Simulation summary

formula & symmetry & case & method & remark & result \\
\hline
V_Ni on the Ni/Si-terminated (010) surface of MnP-type NiSi & - & ideal, unreconstructed surface & RPBE + transition-state theory with r2SCAN vibrations & the same calculation in r2SCAN missed its lab check on pure metals' adatoms; its lowest form is Si vacancy plus Ni vacancy plus Si on Ni's site plus Ni adatom; a lower path may exist; a lower form of the defect may exist; this ideal face wouldn't be stable in equilibrium & log10 of the defect diffusivity along [100] in cm²/s at 300 °C -6.3; log10 of the surface diffusion coefficient for mass transport times layer thickness, δD_s in cm³/s, at 100 °C along [100] for the stoichiometric crystal -18.4; log10 of the surface diffusion coefficient for mass transport times layer thickness, δD_s in cm³/s, at 300 °C along [100] for the stoichiometric crystal -15.0; log10 of the surface diffusion coefficient for mass transport times layer thickness, δD_s in cm³/s, at 400 °C along [100] for the stoichiometric crystal -14.1 \\
Al2Lu & Fd-3m & Al on Lu's site paired with one Lu vacancy & RPBE + transition-state theory with r2SCAN vibrations & the same calculation in r2SCAN missed its lab check on diffusion in compounds & log₁₀ of the defect's own diffusivity (cm²/s, not multiplied by defect concentration) at 300 °C -12.9 \\
Zr adatom on the mixed Al–Zr termination of L1_2-type Zr3Al(100) & - & surface reconstructed within the as-cleaved cell, lowest-energy structure found & PBEsol + transition-state theory with r2SCAN vibrations & the same calculation in r2SCAN missed its lab check on pure metals' adatoms; its lowest form is Zr on Al's site plus Al adatom & log10 of the surface-defect hopping diffusivity in cm²/s at 300 °C -11.6; log10(δD_s / cm³ s⁻¹) at 100 °C, stoichiometric crystal -41.9; log10(δD_s / cm³ s⁻¹) at 300 °C, stoichiometric crystal -30.5; log10(δD_s / cm³ s⁻¹) at 400 °C, stoichiometric crystal -27.3 \\
Ni3Si & Pm-3m & interstitial Si & r2SCAN + transition-state theory with r2SCAN vibrations & this method missed its lab check on diffusion in compounds; its lowest form is Si on Ni's site plus Ni interstitial; uses lower magnetic states in which it wasn't relaxed & log₁₀ of the defect's own diffusivity (cm²/s, not multiplied by defect concentration) at 300 °C -6.8 \\
Os2Al3 & I4/mmm & osmium interstitial (Os_i) & RPBE + transition-state theory with r2SCAN vibrations & the same calculation in r2SCAN missed its lab check on diffusion in compounds; its lowest form is Os on Al's site plus Al interstitial; a lower path may exist; uses lower magnetic states in which it wasn't relaxed & base-10 logarithm of the point-defect diffusivity (cm²/s) at 300 °C for migration within the basal plane -5.9 \\
CuAl & C2/m & missing aluminum atom (v_Al), unit cell angle β = 125° & RPBE + transition-state theory with r2SCAN vibrations & the same calculation in r2SCAN missed its lab check on diffusion in compounds; its lowest form is Cu vacancy plus Cu on Al's site & log₁₀ of the defect's own diffusivity parallel to a (cm²/s, not multiplied by defect concentration) at 300 °C -9.6 \\
TiSi & Pnma & Ti on Si's site paired with one Si vacancy & r2SCAN + transition-state theory with r2SCAN vibrations & this method missed its lab check on diffusion in compounds; a lower path may exist; uses lower magnetic states in which it wasn't relaxed & log₁₀ of the defect's own diffusivity parallel to a (cm²/s, not multiplied by defect concentration) at 300 °C -28.1 \\
AuAl & P21/m & Au on Al's site paired with one Al vacancy, unit cell angle β = 92° & PBEsol + transition-state theory with r2SCAN vibrations & the same calculation in r2SCAN missed its lab check on diffusion in compounds; a lower path may exist & log D_defect (D in cm²/s, base 10) at 300 °C across (001) -10.6 \\
Ta vacancy on the Si/Ta-terminated (11-20) surface of C40 TaSi2 & - & ideal surface with the energetically preferred termination & PBEsol + transition-state theory with r2SCAN vibrations & the same calculation in r2SCAN missed its lab check on pure metals' adatoms; a lower path may exist; a lower form of the defect may exist; may not be converged with the cell's size; this ideal face wouldn't be stable in equilibrium & log10 D of the defect itself, not weighted by its concentration, in cm²/s at 300 °C across [001] -22.2 \\
Lu surface vacancy on CrB-structured LuSi(010) with Lu termination & - & ideal surface with the energetically preferred termination & r2SCAN + transition-state theory with r2SCAN vibrations & this method missed its lab check on pure metals' adatoms; uses lower magnetic states in which it wasn't relaxed; this ideal face wouldn't be stable in equilibrium & log10 D of the defect itself, not weighted by its concentration, in cm²/s at 300 °C across [001] -27.8; log10 of the mass-transfer surface diffusivity δs·Ds in cm^3/s across [001] at 100 °C, stoichiometric composition -55.7; log10 of the mass-transfer surface diffusivity δs·Ds in cm^3/s across [001] at 300 °C, stoichiometric composition -39.5; log10 of the mass-transfer surface diffusivity δs·Ds in cm^3/s across [001] at 400 °C, stoichiometric composition -35.0 \\
Cu adatom on Al/Cu-terminated D513 Cu2Al3(11-20) & - & ideal, unreconstructed surface & r2SCAN + transition-state theory with r2SCAN vibrations & this method missed its lab check on pure metals' adatoms; this ideal face wouldn't be stable in equilibrium; the path runs obliquely to this direction & log10 of the defect diffusivity along [001] in cm²/s at 300 °C -16.4 \\
the Sc vacancy on Sc/Si-terminated CrB-type ScSi(001) & - & ideal cut & RPBE + transition-state theory with r2SCAN vibrations & the same calculation in r2SCAN missed its lab check on pure metals' adatoms; a lower path may exist & log10 of the defect diffusivity along [100] in cm²/s at 300 °C -14.9; log10 of the surface diffusion coefficient for mass transport times layer thickness, δD_s in cm³/s, at 100 °C along [100] for the stoichiometric crystal -43.0; log10 of the surface diffusion coefficient for mass transport times layer thickness, δD_s in cm³/s, at 300 °C along [100] for the stoichiometric crystal -31.3; log10 of the surface diffusion coefficient for mass transport times layer thickness, δD_s in cm³/s, at 400 °C along [100] for the stoichiometric crystal -28.1 \\
Si adatom on ZrSi(111) (CrB prototype, Si/Zr termination) & - & ideal surface with the energetically preferred termination & r2SCAN + transition-state theory with r2SCAN vibrations & this method missed its lab check on pure metals' adatoms; the path runs obliquely to this direction & log10 D of the defect itself, not weighted by its concentration, in cm²/s at 300 °C across [1-10] -9.7; log10 of the mass-transfer surface diffusivity δs·Ds in cm^3/s across [1-10] at 100 °C, stoichiometric composition -27.6; log10 of the mass-transfer surface diffusivity δs·Ds in cm^3/s across [1-10] at 300 °C, stoichiometric composition -21.3; log10 of the mass-transfer surface diffusivity δs·Ds in cm^3/s across [1-10] at 400 °C, stoichiometric composition -19.6 \\
Sc adatom on the mixed Al–Sc termination of L1_2-type Al3Sc(111) & - & ideal, unreconstructed surface & r2SCAN + transition-state theory with r2SCAN vibrations & this method missed its lab check on pure metals' adatoms & log10 of the surface-defect hopping diffusivity in cm²/s at 300 °C -5.9; log10(δD_s / cm³ s⁻¹) at 100 °C, stoichiometric crystal -38.3; log10(δD_s / cm³ s⁻¹) at 300 °C, stoichiometric crystal -28.2; log10(δD_s / cm³ s⁻¹) at 400 °C, stoichiometric crystal -25.3 \\
vacancy left by removing one Ta atom from the Si/Ta-terminated (110) surface of CuAl2-type Ta2Si & - & ideal surface with the energetically preferred termination & RPBE + transition-state theory with r2SCAN vibrations & the same calculation in r2SCAN missed its lab check on pure metals' adatoms; a lower path may exist; this ideal face wouldn't be stable in equilibrium & log10 D of the defect itself, not weighted by its concentration, in cm²/s at 300 °C across [001] -41.7 \\
IrSi & Pnma & iridium interstitial (Ir_i) & PBEsol + transition-state theory with r2SCAN vibrations & the same calculation in r2SCAN missed its lab check on diffusion in compounds; the perfect crystal would probably distort at 0 K; a lower path may exist; the crystal distorts easily, so it may depend on the cell & log10 of the defect diffusion coefficient along the c axis in cm²/s at 300 °C -20.1 \\
RuSi & Pm-3m & Ru-Si divacancy & RPBE + transition-state theory with r2SCAN vibrations & the same calculation in r2SCAN missed its lab check on diffusion in compounds & log₁₀ of the defect's own diffusivity (cm²/s, not multiplied by defect concentration) at 300 °C -21.9 \\
surface vacancy on fcc Al(331) & - & ideal, unreconstructed surface & RPBE + transition-state theory with r2SCAN vibrations & the same calculation in r2SCAN missed its lab check on pure metals' adatoms & log10 D of the defect itself, not weighted by its concentration, in cm²/s at 300 °C across [-110] -10.7 \\
Ni vacancy on Ni/Si-terminated fluorite NiSi2(331) & - & ideal surface with the energetically preferred termination & RPBE + transition-state theory with r2SCAN vibrations & the same calculation in r2SCAN missed its lab check on pure metals' adatoms; its lowest form is Si vacancy plus Si on Ni's site; a lower path may exist; this ideal face wouldn't be stable in equilibrium & log10 of the defect diffusivity along [-110] in cm²/s at 300 °C -13.0 \\
Ir self-adatom on fcc Ir(100) & - & ideal, unreconstructed surface & RPBE + transition-state theory with r2SCAN vibrations & the same calculation in r2SCAN missed its lab check & log10 of the surface-defect hopping diffusivity in cm²/s at 300 °C -7.4; log10 of the surface-layer thickness times mass-transport surface diffusivity, δD_s, in cm³/s at 100 °C -25.6; log10 of the surface-layer thickness times mass-transport surface diffusivity, δD_s, in cm³/s at 300 °C -20.0; log10 of the surface-layer thickness times mass-transport surface diffusivity, δD_s, in cm³/s at 400 °C -18.5 \\
Al3Nb & I4/mmm & Al-Nb divacancy, tetragonal D0_22-ordered, space group I4/mmm (No. 139) & RPBE + transition-state theory with r2SCAN vibrations & the same calculation in r2SCAN missed its lab check on diffusion in compounds; a lower path may exist & log10 of the defect diffusion coefficient along the c axis in cm²/s at 300 °C -29.4 \\
the Si vacancy on Si-terminated C49 HfSi2(021) & - & ideal cut & PBEsol + transition-state theory with r2SCAN vibrations & the same calculation in r2SCAN missed its lab check on pure metals' adatoms; another, rearranged cut of this plane is lower; this ideal face wouldn't be stable in equilibrium & log10 of the defect diffusivity along [100] in cm²/s at 300 °C -10.9; log10 of the surface diffusion coefficient for mass transport times layer thickness, δD_s in cm³/s, at 100 °C along [100] for the stoichiometric crystal -32.4; log10 of the surface diffusion coefficient for mass transport times layer thickness, δD_s in cm³/s, at 300 °C along [100] for the stoichiometric crystal -24.5; log10 of the surface diffusion coefficient for mass transport times layer thickness, δD_s in cm³/s, at 400 °C along [100] for the stoichiometric crystal -22.3 \\
Si vacancy on the Rh/Si-terminated (100) surface of B20 RhSi & - & ideal surface with the energetically preferred termination & RPBE + transition-state theory with r2SCAN vibrations & the same calculation in r2SCAN missed its lab check on pure metals' adatoms & log₁₀ D_defect (cm²/s, 300 °C, slower of two orthogonal surface axes) -14.2; log10 of the surface mass-transport diffusivity δD (cm³/s) at 100 °C along the slower of two perpendicular surface axes of the stoichiometric crystal -37.6; log10 of the surface mass-transport diffusivity δD (cm³/s) at 300 °C along the slower of two perpendicular surface axes of the stoichiometric crystal -28.0; log10 of the surface mass-transport diffusivity δD (cm³/s) at 400 °C along the slower of two perpendicular surface axes of the stoichiometric crystal -25.3 \\
Si monovacancy on the mixed Si–Zr termination of C49-type ZrSi2(001) & - & ideal, unreconstructed surface & r2SCAN + transition-state theory with r2SCAN vibrations & this method missed its lab check on pure metals' adatoms; this ideal face wouldn't be stable in equilibrium & log10 of the defect diffusivity along [100] in cm²/s at 300 °C -10.5; log10 of the surface diffusion coefficient for mass transport times layer thickness, δD_s in cm³/s, at 100 °C along [100] for the stoichiometric crystal -35.2; log10 of the surface diffusion coefficient for mass transport times layer thickness, δD_s in cm³/s, at 300 °C along [100] for the stoichiometric crystal -26.4; log10 of the surface diffusion coefficient for mass transport times layer thickness, δD_s in cm³/s, at 400 °C along [100] for the stoichiometric crystal -23.9 \\
the Al vacancy on Al-terminated CsCl-type RuAl(111) & - & ideal cut, lowest-energy termination & RPBE + transition-state theory with r2SCAN vibrations & the same calculation in r2SCAN missed its lab check on pure metals' adatoms; this ideal face wouldn't be stable in equilibrium; uses lower magnetic states in which it wasn't relaxed & log10 of the surface-defect hopping diffusivity in cm²/s at 300 °C -11.4; log10(δD_s / cm³ s⁻¹) at 100 °C, stoichiometric crystal -30.3; log10(δD_s / cm³ s⁻¹) at 300 °C, stoichiometric crystal -23.7; log10(δD_s / cm³ s⁻¹) at 400 °C, stoichiometric crystal -21.9 \\
Pd2Al3 & P-3m1 & missing palladium atom (v_Pd) & PBEsol + transition-state theory with r2SCAN vibrations & the same calculation in r2SCAN missed its lab check on diffusion in compounds; a lower path may exist & log10 of the defect diffusion coefficient along the c axis in cm²/s at 300 °C -21.2 \\
Rh2Si & Pnma & Rh-Si divacancy & RPBE + transition-state theory with r2SCAN vibrations & the same calculation in r2SCAN missed its lab check on diffusion in compounds; a lower path may exist & log₁₀ of the defect's own diffusivity parallel to a (cm²/s, not multiplied by defect concentration) at 300 °C -12.4 \\
NbSi2 & P6222 & interstitial Si & r2SCAN + transition-state theory with r2SCAN vibrations & this method missed its lab check on diffusion in compounds & base-10 logarithm of the point-defect diffusivity (cm²/s) at 300 °C for migration within the basal plane -6.9 \\
Ru2Si & Pnma & missing ruthenium atom (v_Ru) & RPBE + transition-state theory with r2SCAN vibrations & the same calculation in r2SCAN missed its lab check on diffusion in compounds & base-10 logarithm of the b-axis defect diffusivity in cm²/s at 300 °C -13.8 \\
HfSi & Pnma & silicon interstitial (Si_i) & r2SCAN + transition-state theory with r2SCAN vibrations & this method missed its lab check on diffusion in compounds & base-10 logarithm of the b-axis defect diffusivity in cm²/s at 300 °C -16.3 \\
vacancy on the bcc Mo(110) surface & - & ideal, unreconstructed surface & PBEsol + transition-state theory with r2SCAN vibrations & the same calculation in r2SCAN missed its lab check on pure metals' adatoms & log10 of the defect diffusivity along [001] in cm²/s at 300 °C -12.7; lg(δD) for surface mass transport along [001], δD in cm³/s, T = 100 °C -47.0; lg(δD) for surface mass transport along [001], δD in cm³/s, T = 300 °C -33.6; lg(δD) for surface mass transport along [001], δD in cm³/s, T = 400 °C -29.9 \\
CoSi2 & Fm-3m & Si vacancy & r2SCAN + transition-state theory with r2SCAN vibrations & this method missed its lab check on diffusion in compounds; the vibrations may not be converged with the k-points & log₁₀ of the defect's own diffusivity (cm²/s, not multiplied by defect concentration) at 300 °C -17.7 \\